Q: What does r2SCAN give for the bound vacancy–nitrogen pair in Os in P6₃/mmc (N in 3-fold Os coordination)?
A: The N Bader charge is -0.85 e and the Bader atomic volume of nitrogen is 9.1 Å³.

Q: What does r2SCAN on r2SCAN+rVV10 geometries give for an N atom (in C11H24HfN3, which has no bond to the surface; bonded to 2 C and Hf; one of 2 alike) of reacted HfCp(NMe2)3 (turned into C11H24HfN3 (with H from the slab, with no bond to the surface)) on O/TiN(111) (1 ML in bulk-continuation N sites, 1/3 of the O present as OH) (coverage = 0.62/nm2) (remark: an idealized termination; other products may be lower; the hole is probably overscreened in this small cell; a charge-transfer final state, so the main line may lie higher)?
A: The QTAIM charge of N in the presence of the core hole, including the hole's charge is -1.20 e and the Bader electrons gained by the adsorbate upon core-hole creation (overestimates the charge transfer) is 0.81.

Task: estimate the r2SCAN on r2SCAN+rVV10 geometries result for a surface N atom (bonded to 2 H and Si, and to Al of the adsorbate; donating 2 H bonds to N; 0.1 Å above the adsorbate-free surface's top heavy atom) beside intact adsorbed AlMe3 on β-Si3N4(10-10) with 4.5 NH2 and 4.5 NH per nm² (coverage 0.76 per nm²).
Answer: ground-state QTAIM charge of N -1.80 e and QTAIM charge of N in the presence of the core hole, including the hole's charge -1.55 e

Q: What does r2SCAN on r2SCAN+rVV10 geometries give for an N atom (in C16H40N4Ta, which has no bond to the surface; bonded to 2 C and Ta; one of 2 alike) of reacted Ta(NtBu)(NEt2)3 (turned into C16H40N4Ta (with H from the slab, with no bond to the surface)) on Ru(0001) with one fcc-bound H atom per top-layer Ru atom (coverage = 0.63/nm2) (remark: other products may be lower)?
A: The ground-state QTAIM charge of N is -1.27 e and the range of initial-state N 1s core-level shifts among like atoms (max − min) is 0.23 eV.

Q: What does r2SCAN give for the Sc_Al–Nᵢ pair in AlN (charge -1, atom: N with 1 N at 1.49 Å, 2 Al at 1.76 to 1.88 Å and 1 Sc at 2.05 Å, part of the defect)?
A: The N Bader charge q (ground state) is -1.48 e and the Bader charge difference Δq of N (defective minus pristine crystal) is 0.92 e.

Task: estimate the r2SCAN on r2SCAN+rVV10 geometries result for an N atom (bonded to 2 C and Hf, and to Ga of the surface) of intact adsorbed HfCp(NMe2)3 on GaAs(110) (clean surface) (coverage = 0.74/nm2).
Answer: ground-state QTAIM charge of N -1.28 e, QTAIM charge of N in the presence of the core hole, including the hole's charge -1.21 e and Bader electrons gained by the adsorbate upon core-hole creation (overestimates the charge transfer) 0.27

Q: What does r2SCAN give for N trapped at a vacancy in Re in P63/mmc (N next to 5 Re)?
A: The N Bader charge is -1.30 e and the Bader atomic volume of nitrogen is 8.7 Å³.

Q: What does r2SCAN on r2SCAN+rVV10 geometries give for a surface N atom (bonded to 3 Ga, and to Ru of the adsorbate; 0.1 Å below the adsorbate-free surface's top heavy atom) beside reacted RuO4 (split into O3Ru (on Ga and N) and O (on Ga)) on bare GaN(10-10) (coverage 1.01 per nm²) (remark: other products may be lower)?
A: The ground-state QTAIM charge of N is -1.44 e and the QTAIM charge of N in the presence of the core hole, including the hole's charge is -1.28 e.

Q: What does r2SCAN on r2SCAN+rVV10 geometries give for an N atom (bonded to 2 C and Zr, and to Ti of the surface; one of 3 alike) of intact adsorbed ZrCp(NMe2)3 on bare C54-TiSi2(001) (coverage 0.64 per nm²) (remark: the thin slab distorts; the surface is metastable, as it has a lower form; at best metastable, as a reacted form is lower)?
A: The ground-state QTAIM charge of N is -1.28 e, the QTAIM charge of N in the presence of the core hole, including the hole's charge is -1.21 e and the Bader electrons gained by the adsorbate upon core-hole creation (overestimates the charge transfer) is 0.58.

Task: estimate the r2SCAN on r2SCAN+rVV10 geometries result for an N atom (in C11H24N3Zr; bonded to 2 C and Zr; N-C 1.44 to 1.45 Å, N-Zr 2.11 Å) of reacted ZrCp(NMe2)3 (turned into C11H24N3Zr (with H from the slab, on O)) on TiO₂(001) (anatase, hydroxylated, terminal OH at 4.7 nm⁻²) (coverage = 0.78/nm2) (remark: the real surface's full reconstruction is left out; other products may be lower).
Answer: ground-state QTAIM charge of N -1.27 e, QTAIM charge of N in the presence of the core hole, including the hole's charge -1.21 e and Bader electrons gained by the adsorbate upon core-hole creation (overestimates the charge transfer) 0.11

Q: What does r2SCAN on r2SCAN+rVV10 geometries give for an N atom (in C3H11AlN; bonded to 3 C and Al) of reacted AlH3(NMe3) (split into C3H11AlN (on Mo) and H (on Mo)) on bare Mo(110) surface (coverage = 0.89/nm2) (remark: other products may be lower)?
A: The ground-state QTAIM charge of N is -1.31 e.

Task: estimate the r2SCAN on r2SCAN+rVV10 geometries result for an N atom (in C4H13N2Si; bonded to 2 C and Si, and to Hf of the surface; one of 2 alike) of the adsorbed product of the step SiH(NMe2)3 → SiH(NMe2)2* + NMe2* on clean (1̄11)-oriented monoclinic HfO₂ surface (coverage = 0.76/nm2) (remark: the product may have lower forms).
Answer: ground-state QTAIM charge of N -1.48 e, QTAIM charge of N in the presence of the core hole, including the hole's charge -1.32 e and Bader electrons gained by the adsorbate upon core-hole creation (overestimates the charge transfer) 0.17

Task: estimate the r2SCAN on r2SCAN+rVV10 geometries result for an N atom (in C4H13N2OSn; bonded to 2 C and Sn, and to Ga of the surface) of the adsorbed product of the step O-Sn(NMe2)3* + H2O → O-Sn(NMe2)2(OH)* + HNMe2 (earlier: Sn(NMe2)4 binds at O-H and loses NMe2 as HNMe2) on OH-terminated β-Ga₂O₃(010) with 5.8 terminal and 5.8 bridging hydroxyls per nm² (coverage = 0.73/nm2) (remark: the product may have lower forms).
Answer: ground-state QTAIM charge of N -1.25 e, QTAIM charge of N in the presence of the core hole, including the hole's charge -1.19 e and Bader electrons gained by the adsorbate upon core-hole creation (overestimates the charge transfer) 0.30

Q: What does r2SCAN on r2SCAN+rVV10 geometries give for an N atom (in C4H11N2Zr; bonded to 2 C and Zr) of the adsorbed product of the step O-Zr(NMe2)3* → O-Zr(NMe2)(NMeCH2)* + HNMe2 (earlier: Zr(NMe2)4 binds at O-H and loses NMe2 as HNMe2) on hydroxylated m-ZrO₂(1̄11) slab with 4.5 bridge-bonded OH per nm² of surface (coverage = 0.75/nm2) (remark: the product may have lower forms)?
A: The ground-state QTAIM charge of N is -1.33 e, the QTAIM charge of N in the presence of the core hole, including the hole's charge is -1.23 e and the Bader electrons gained by the adsorbate upon core-hole creation (overestimates the charge transfer) is 0.29.

Task: estimate the r2SCAN result for an added nitrogen atom in amorphous Ru₃₇Ta₃₇N₂₆ (in one cell, at the highest saddle of the easiest endless path, with nearby atoms Ta 2.00, Ru 2.08, Ru 2.08, Ta 2.32, Ta 2.35 Å away) (remark: a learned potential made the glass).
Answer: net Bader charge of the nitrogen atom -1.30 e, approximate partial molar volume of nitrogen (per atom) 6.0 Å³ and maximum atomic displacement in the host (occurring for Ru) 0.54 Å